Calculated properties

1. Si(100)-(2×1):H with one H per dimer atom, reaction Si-H* + Hf(MeCp)2Me(OMe) → Si-Hf(MeCp)2Me* + MeOH (Hf(MeCp)2Me(OMe) = methoxo(methyl)bis(methylcyclopentadienyl)hafnium), in-plane cell area 1.18 nm²: optB88-vdW//r²SCAN+rVV10 (remark: r2SCAN+rVV10 missed its lab check on barriers; a lower path may exist; the saddle may be that of another motion) activation barrier from the adsorbed state 1.48 eV, transition-state energy referenced to the reactants at infinite separation 0.57 eV
2. OH-terminated α-cristobalite SiO2(101) with 4.9 OH nm⁻² as single silanols, reaction O-H* + SiH3(NMe2) → O-SiH3* + HNMe2 (first ligand exchange), A_cell = 1.63 nm²: HSE06-D3(BJ)//r²SCAN+rVV10 with a CCSD(T) cluster correction (remark: r2SCAN+rVV10 missed its lab check on barriers) activation energy from the adsorbed state 0.33 eV, E(TS) − E(separated reactants) -0.40 eV, activation barrier for the reverse reaction, starting from the adsorbed products 1.04 eV, overall E_a (max. rise from any state to a later state, incl. desorption) 0.72 eV
3. otherwise clean Si(001)-2×1, reaction SiH3* → SiH2* + H* (decomposition of an adsorbed fragment; the group's H moves to a surface Si atom that is three or more bonds from its site, and its Si atom bonds to a surface Ge atom that is bonded to its site) at the two atoms of one dimer (Si-SiH3 and Ge-H), 2.36 nm² cell: r²SCAN+rVV10 (remark: this method missed its lab check on barriers; a bare dimer is flat rather than buckled in some state; a lower path may exist; a spin crossing wasn't calculated; a structure isn't fully relaxed; its electronic state is in doubt) reaction barrier 0.89 eV, reverse reaction barrier 0.87 eV
4. amorphous Al2O3 surface with 7.2 OH groups per nm² after chemisorption of Mo(C6H6)2 as Mo(C6H6)* with elimination of C6H6, reaction Mo(C6H6)* + H2 → MoH(C6H6)* + H* (with that H on an atom that held the fragment), in-plane cell area 1.11 nm²: optB88-vdW//r²SCAN+rVV10 (remark: not checked against measurements; a lower path may exist; one patch of a glass that a learned potential made; the precursor's own reaction is doubtful; the saddle may be that of another motion; the slab has a lower form) activation barrier from the adsorbed state 1.99 eV, transition-state energy referenced to the reactants at infinite separation 1.69 eV
5. β-Si3N4(0001) with surface group densities of 6.0 nm⁻² for NH2 and 6.0 nm⁻² for NH, etch step (*N)2(*NH)HfF + H2O(g) → (*N)2HfF(OH)···*NH2 (H2O adding across the Hf-N back bond (to *NH); Hf in place of the reacting Si atom; the site also has a dative bond to *NH), A_cell = 1.50 nm²: HSE06-D3(BJ)//r²SCAN+rVV10 (remark: r2SCAN+rVV10 missed its lab check on barriers) activation energy from the adsorbed state 0.50 eV, ΔE‡ measured from the separated reactants -0.17 eV, activation energy of the reverse reaction 0.77 eV
6. amorphous MoO3 with 4.1 × 10¹⁴ OH/cm² (model of Mo native oxide), reaction O-H* + Mo(NtBu)2(NMe2)2 → O-Mo(NtBu)(NHtBu)(NMe2)2* (Mo(NtBu)2(NMe2)2 = bis(tert-butylimido)bis(dimethylamido)molybdenum), in-plane cell area 1.46 nm²: rev-vdW-DF2//r²SCAN+rVV10 (remark: r2SCAN+rVV10 missed its lab check on barriers; a lower path may exist; an electron probably moves on adsorption; one patch of a glass that a learned potential made; the adsorbed molecule is an ion) activation barrier from the adsorbed state 0.30 eV
7. otherwise H-terminated 4H-SiC(000-1) with bilayer steps, reaction C2H4(g) → C2H4* (addition to dangling bonds; one C atom bonds to each site) at an atom of a step's edge and a top atom bonded to it (bare Si and bare C), in-plane supercell area 2.62 nm²: HSE06-D3(BJ)//r²SCAN+rVV10 (remark: r2SCAN+rVV10 missed its lab check on barriers) activation energy from the adsorbed state 0.10 eV, apparent barrier referenced to separated reactants -0.33 eV, reverse reaction barrier 2.29 eV, max(E_j − E_i) over all states i and later states j of the reaction path 0.10 eV
8. Cu(100) (clean surface), reaction Hf(NEtMe)4 → C12H31HfN4* + H* (by C-H scission; Hf(NEtMe)4 = tetrakis(ethylmethylamido)hafnium), in-plane cell area 1.01 nm²: r²SCAN+rVV10 (remark: this method missed its lab check on barriers; crowded by its periodic images) activation barrier from the adsorbed state 0.99 eV, transition-state energy referenced to the reactants at infinite separation -1.23 eV